thermal ALD of TiSi2 on Si/Ti-terminated C54-TiSi2(131) (axes a < b < c) from Ti(CH3CH(CH3)O)4, then Si2Cl6, then H2, doses: 10 Pa for 2 s then 100 Pa for 10 s then 100 Pa for 10 s, with 5 s purges
functional: a mean-field microkinetic model on rev-vdW-DF2 (worse than guessing on published processes)
remark: this model missed its lab check; growth from the precursor alone may be false; the model has no sink for the precursor's carbon, so any that stays limits growth; saturation is unsure, as dense layers rebuild the surface; no growth of TiSi2, with solid TiO favoured; that may be false, as this functional puts deposition too far uphill
net growth per cycle (GPC) of Si at 300 °C: 0.00 atoms/nm²
net growth per cycle (GPC) of Ti at 300 °C: 0.00 atoms/nm²

amorphous In-Ga mixed oxide with a molar In-to-Ga ratio of 3:1, O atom (neighbours Ga at 1.86 Å (which has 4 O), In at 2.09 Å (5 O), In at 2.22 Å (5 O); 2.57 Å from the defect) at an O vacancy (charge 0; the missing O was bonded to 3 In and 1 Ga; nearest metals Ga at 1.6 Å, In at 2.0 Å, In at 2.3 Å, In at 2.7 Å and Ga at 3.4 Å)
functional: LAK ΔSCF on r2SCAN geometries
remark: not checked against measurements; a learned potential made the glass; it may ionize in a larger cell
ΔBE(O 1s) relative to the O mean in the defect-free film: 0.05 eV

TiAl (P4/mmm), L1_0 structure, equibiaxial tension in the (110) plane, stress-free along the normal
functional: RPBE
remark: not checked against measurements; in r2SCAN an instability sets in before the peak
ideal biaxial strength (first maximum of the true stress): 19.9 GPa
biaxial engineering strain at peak stress: 22 %

gas-phase abstraction Sc(Me-amd)Cp2 + OH → Sc(CH3NC(CH2)NCH3)Cp2 + H2O, Me-amd: N,N'-dimethylacetamidinate
functional: ωB97X-D3(BJ)
length of the reacting C–H bond in the first reactant: 1.10 Å
Mayer's bond order for the reacting carbon-hydrogen bond in the first-listed reactant: 0.94
Hirshfeld charge of Sc in the first reactant: 0.42 e
q(C) at the reaction center of reactant 1 (Hirshfeld): -0.10 e

CoCp(CO)2 adsorbed on fluorinated bixbyite Y2O3(111), with 3.1 bridging F per nm², molecularly adsorbed at 0.52 per nm²
functional: r2SCAN+rVV10
remark: not checked against measurements
adsorption energy (negative if bound): -1.28 eV

amorphous In-Ga-Zn oxide (In:Ga:Zn = 3:1:1), In atom (with a share of the trapped electrons; neighbours O at 2.12, 2.19, 2.21, 2.27 and 2.34 Å; nearest metal In at 2.93 Å; 2.08 Å from the defect) at an O vacancy (charge 0; the missing O was bonded to 3 In and 1 Zn; nearest metals In at 2.0 Å, In at 2.1 Å, Zn at 2.5 Å, In at 2.7 Å and Zn at 2.9 Å)
functional: r2SCAN ΔSCF
remark: not checked against measurements; a learned potential made the glass; it may ionize in a larger cell
ΔBE(In 3d) relative to the In mean in the defect-free film: -0.46 eV

wurtzite-type AlN with calcium substituted on 16.7% and titanium on 16.7% of the cation sites, (0001) layer, +2% biaxial strain, one quasi-random Al32Ca8Ti8N48 structure, lowest polarization-inversion path found with no constraint on the path, 48 formula units
functional: HSE06 on r2SCAN+rVV10 geometries
calculated band gap (at the transition state): 2.61 eV

2H-MoS2, (Ti_Mo + O_S) complex, 2H polytype, at the measured lattice, charge 0, Cs symmetry, local vibrational mode: the 2nd highest of 4
functional: r2SCAN
remark: may lie within the host's longitudinal optical band
kinetic energy distribution (KED) fraction for the O atom in the defect: 0.84
fraction of the mode's kinetic energy on a Ti atom 1.99 Å from the defect's O atom: 0.06
squared amplitude of the normalised mass-weighted eigenvector on a Mo atom 2.04 Å from the defect O, larger of 2 such values: 0.04
mode KE fraction on one Mo at 2.04 Å from defect O (lower of 2 values): 0.03
vibration angle of the defect's O atom with respect to the c-axis: 82 °

a 4-atom Pd cluster on W(110), with half a layer of O in threefold hollows (2×1), lowest form found, unreacted with the surface
functional: RPBE
remark: the same calculation in r2SCAN+rVV10 missed its lab check; a larger cell may hold a lower, longer shape; rests on an intact structure that is metastable against reacting with the surface
cluster binding energy per atom vs. separated adatoms on the surface (positive = bound): -0.35 eV
energy required to detach a single atom from the cluster onto the bare surface as an isolated adatom: -1.66 eV
average binding energy per atom of the supported cluster, free-atom reference (positive = bound): 2.72 eV
fragmentation energy into adsorbed clusters of 2 and 2 atoms: -1.57 eV

amorphous In-Zn mixed oxide with a molar In-to-Zn ratio of 1:5, O atom (bonded to 1 In and 3 Zn; 2.97 Å from the defect) at an O vacancy holding one H (charge +1; as H on metal; the missing O was bonded to 2 In and 2 Zn; nearest metals Zn at 2.0 Å, Zn at 2.0 Å, In at 2.2 Å, In at 2.9 Å and Zn at 3.2 Å)
functional: LAK on r2SCAN geometries
remark: such values missed their lab check; a learned potential made the glass
¹⁷O quadrupolar coupling constant C_Q: -3.10 MHz

NbP (I41md), free-standing (112) slab, 1.75 nm thick,, asymmetric slab of 16 atomic layers, Nb-terminated top surface, T = 300 K, transport along [1-10]
functional: PBEsol on rescaled r2SCAN geometries
remark: not checked against measurements; functionals differ widely on its moments
ballistic conductance per unit width at E − EF = -0.2 eV: 3.88 G₀/nm
ballistic conductance per unit width at E − EF = -0.1 eV: 3.67 G₀/nm
ballistic conductance per unit width at E − EF = +0.1 eV: 3.82 G₀/nm
ballistic conductance per unit width at E − EF = +0.2 eV: 4.41 G₀/nm

amorphous In-Ga-Zn oxide (In:Ga:Zn = 1:3:2), Zn atom (bonded to 3 O at 1.83 to 1.99 Å), defect-free, quenched sample 8
functional: LAK on r2SCAN geometries
remark: such values missed their lab check; a learned potential made the glass
C_Q (e²qQ/h) of ⁶⁷Zn: 48.1 MHz

GaN(0001), with three Cl for every four top Ga atoms, recoil ejection of Ga from the surface, kick along the outward normal to the Ga atom, which has 3 Ga-N and 2 Ga-Cl bonds to the surface and lies 2.12 Å below the highest atom, 1.05 nm² cell at 0 K, one trajectory after a recoil of 7.093 eV, the departing fragment being the kicked atoms with any ligands that hung on them, less any that have broken away
functional: r2SCAN molecular dynamics
remark: may be off, as the trajectory didn't conserve energy well
E_kin,n of the outgoing fragment at 13.47 fs: 5.84 eV
E_kin,n of the outgoing fragment at 25.66 fs: 3.54 eV
E_kin,n of the outgoing fragment at 48.11 fs: 1.09 eV
E_kin,n of the outgoing fragment at 81.8 fs: 0.61 eV
E_kin,n of the outgoing fragment at 123.9 fs: 0.16 eV
E_kin,n of the outgoing fragment at 180.04 fs: 0.70 eV

zinc-blende ZnSe (F-43m), C on Zn's site
functional: HSE06
nearest-neighbor C-Se distance (charge state -2): 1.79 Å
C off-site displacement, q = -2: 2.84 Å

Ti5Si3 (P63/mcm), hafnium diffusion by exchange with a vacancy, substituting for Ti, as a complex with a vacant Ti site
functional: PBEsol on r2SCAN geometries
remark: not checked against measurements; a structure wasn't relaxed in its final electronic state; activation energies built on it missed their lab check
Em along [001]: 2.89 eV
upper bound on the 3D migration barrier: 3.68 eV
highest saddle-point energy for solute jumps, relative to the most stable solute–vacancy pair: 2.77 eV

otherwise H-covered Si(001)-2×1 with rebonded SB steps, reaction C2H4(g) → C2H4* (addition to dangling bonds; one C atom bonds to each site) at the two atoms of the upper terrace's last dimer (bare Si and bare Si), 4.73 nm² cell
functional: transition-state theory on HSE06-D3(BJ)//r2SCAN+rVV10 with a CCSD(T) cluster correction
remark: r2SCAN+rVV10 missed its lab check on barriers
log10 r (r in s⁻¹ per free site), from the gas phase at 1 Torr and 400 °C: 2.5
log10 r (r in s⁻¹ per free site), from the gas phase at 1 Torr and 600 °C: 2.4
log10 r (r in s⁻¹ per free site), from the gas phase at 1 Torr and 800 °C: 2.3
log10 r (r in s⁻¹ per free site), from the gas phase at 1 Torr and 1000 °C: 2.3
log10(k/s⁻¹) from the adsorbed state at 400 °C: 11.8

Ir(111) slab, initially bare, with O surface coverage of 23.6 atoms per square nanometre, removal of one surface atom as IrO2(g), 0.76 nm² surface cell
functional: RPBE//r2SCAN+rVV10
remark: not checked against measurements; a rebuilt layer, which a real surface needn't reach; an upper bound; r2SCAN+rVV10's magnetism here may be an artefact
energy cost of removal at the easiest site found, with any ligands abstracted from the surface: 2.31 eV

Ni2Al3 (P-3m1), F at a vacancy trap on the Al sublattice, lowest-energy Al site, F coordinated by 2 Al, one Ni atom moved from its own sublattice to the Al sublattice
functional: PBEsol on rescaled r2SCAN geometries
remark: not checked against measurements; includes the vacancy's move to another kind of site
binding energy Eb between the vacancy and the F interstitial (zero-point vibrations omitted, positive if binding is favourable): 0.84 eV
vacancy trap binding energy for the fluorine interstitial (attraction positive, r2SCAN ZPVE included): 0.84 eV

OH/H-terminated Ge(100)-(2×1) (one of each per dimer, all OH on the same side of the dimer row), F atom (bonded to Ge of the surface; accepting an H bond from O) of reacted XeF2 (split into Xe (with no bond to the surface) and 2 × F (on Ge)), adsorbed at an areal density of 0.78/nm²
functional: r2SCAN+rVV10
remark: other products may be lower
adsorbate–substrate bond distance d(F–Ge): 1.82 Å
hydrogen-bond distance to the H of the donor O–H group: 2.06 Å
z − z(top heavy atom of the adsorbate-free surface): -1.4 Å

4H-SiC (P63mc), Re on Si's site, in its lowest form at each charge
functional: HSE06
remark: not checked against measurements
acceptor ionization energy (0/-): 2.58 eV
∂(ε(0/-1) − E_VBM)/∂P: 4 meV/GPa
pressure coefficient of the depth of the (0/-1) charge transition level below the conduction band edge: -2 meV/GPa

the reaction SiCl3CH3* → CH3* + SiCl3* on Ni/Si-terminated NiSi(010) (axes b < a < c)
functional: rev-vdW-DF2
remark: this method missed its lab check; a lower path, on which other bonds change too, may exist; only an estimate, as no saddle converged
intrinsic activation energy of the surface step, from the adsorbed reactant: 1.62 eV
ETS − E(gas-phase reactant): 1.19 eV

wurtzite-type ZnO with cadmium substituted on 25% of the cation sites, (0001) layer, -3% biaxial strain, one quasi-random Zn36Cd12O48 structure, lowest polarization-inversion path found with no constraint on the path, 48 formula units
functional: PBEsol
remark: not checked against measurements
polarization switching barrier: 62.3 meV per formula unit

β-Si3N4(0001) with 6.0 NH2 and 6.0 NH per nm², band of the N-H stretch of hydrogen-bonded NH2 bonded to Hf and Si (one mode per cell) at the reacting site before the step N-H* + N-HfCl3* → (N)2HfCl2* + HCl (earlier: HfCl4 binds at N-H and loses Cl as HCl), 1.5 nm² cell
functional: PBEsol
remark: such values missed their lab check in r2SCAN+rVV10
harmonic frequency: 3163 cm^-1

amorphous In-Zn oxide (In:Zn = 1:1), O atom (neighbours Zn at 1.95 Å (which has 4 O), Zn at 1.97 Å (4 O), In at 2.09 Å (6 O), In at 2.47 Å (5 O); 2.95 Å from the defect) at an O vacancy holding one H (charge +1; as H on metal; the missing O was bonded to 1 In and 2 Zn; nearest metals Zn at 1.7 Å, Zn at 1.9 Å, In at 2.2 Å, Zn at 3.3 Å and Zn at 3.5 Å)
functional: HSE06 on r2SCAN geometries
remark: such values missed their lab check; a learned potential made the glass; the sign means little, as η is near 1
¹⁷O quadrupolar coupling constant C_Q: 2.32 MHz
asymmetry parameter η of the electric field gradient tensor: 0.92

wurtzite AlN, (Sc_Al + Hf_Al) complex, charge -1, spin 1, about Cs symmetry, nucleus: N with 2 Al at 1.80 Å, 1 Hf at 2.05 Å and 1 Sc at 2.15 Å, 2.05 Å from the atom with the most spin
functional: HSE06
isotropic ¹⁴N hfcc: -1.66 MHz
¹⁴N dipolar HFCC A_dip (A∥ = A_iso + 2A_dip): -0.85 MHz
CQ(¹⁴N): -0.72 MHz
ηQ: 0.64
Voronoi spin population of the atom: 0.097 electrons
spin-up minus spin-down s occupation in the atom's PAW sphere: -0.001 electrons

HNMe2 adsorbed on fluorinated hexagonal La2O3(0001), with 15.0 F per nm², molecularly adsorbed at 0.83 per nm²
functional: r2SCAN+rVV10
remark: not checked against measurements; one of several forms of this termination; the surface is metastable, as it has a lower form
adsorption energy (negative if bound): -1.15 eV

ZrN (Fm-3m), hafnium diffusion by exchange with a vacancy, substituting for Zr, as a complex with a vacant Zr site
functional: optB86b-vdW on r2SCAN geometries
remark: not checked against measurements
solute–vacancy binding energy (positive = attractive): 0.05 eV

α-cristobalite SiO2(101) with a single-silanol surface concentration of 4.9 × 10¹⁴ cm⁻², reaction Zn-O-H* + GaMe3 → Zn-O-GaMe2* + CH4 (next cycle's ligand exchange; following O-H* + ZnMe2 → O-ZnMe* + CH4 and then O-ZnMe* + H2O → O-Zn(OH)* + CH4; the grafted Zn is bonded to one O and one OH of the surface), 1.63 nm² supercell
functional: rev-vdW-DF2//r2SCAN+rVV10
remark: r2SCAN+rVV10 missed its lab check on barriers; a higher saddle may lie on the way; a lower path may exist
activation energy from the adsorbed state: 0.93 eV
TS energy relative to isolated reactants: 0.07 eV
reverse barrier from the adsorbed products: 1.39 eV

zinc-blende GaAs (F-43m), (Sn_Ga + Be_Ga) complex, charge 0, atom: Be with 4 As at 2.29 to 2.30 Å, part of the defect
functional: PBEsol ΔSCF on r2SCAN geometries
remark: such values missed their lab check, which had only other elements; one k-point can split like atoms by about 0.3 eV; less sure, as charge may have moved towards the hole
Be 1s core-level binding energy shift relative to substitutional Be on the Ga site in charge state -1: 0.24 eV

wurtzite ZnO (P63mc), Tc on Zn's site, charge +1, spin 2, about Cs symmetry, nucleus: Zn with 4 O at 1.95 to 2.01 Å, 3.06 Å from the atom with the most spin
functional: HSE06
remark: the isotropic part lacks core polarization
⁶⁷Zn principal hyperfine coupling constant (smallest in magnitude): 3.13 MHz
zinc-67 hyperfine interaction along the principal axis of intermediate coupling strength: 3.26 MHz
zinc-67 hyperfine interaction along the principal axis of strongest coupling: 3.62 MHz

Al(CH3CH(CH2)CH3)(dmap) adsorbed on Al/Cu-terminated θ-CuAl2(101), dmap: 1-dimethylamino-2-propoxide
functional: optB88-vdW//rev-vdW-DF2
remark: the same calculation in rev-vdW-DF2 missed its lab check
ΔEf (vs. Al(s), CH4(g), H2O(g), NH3(g), H2(g)): 3.56 eV

bulk Rh (Fm-3m), etch reaction Rh(s) + 3 Hacac(g) → Rh(acac)3(g) + 1.5 H2(g)
functional: rev-vdW-DF2//r2SCAN+rVV10
remark: only r2SCAN+rVV10 has a lab check's verdict
overall reaction energy, normalized per atom removed: 0.82 eV